Calculated properties

wurtzite ZnO, Bi_Zn, charge state +1 | PBEsol | Bi–O distance to the 3 nearest O neighbors: 2.20 Å | k_stretch(Bi–O) for the 3 nearest O atoms: 9.5 eV/Å² | Bi–O distance (4th nearest O atom): 2.24 Å | Bi–O stretching force constant for the 4th nearest O atom: 7.4 eV/Å²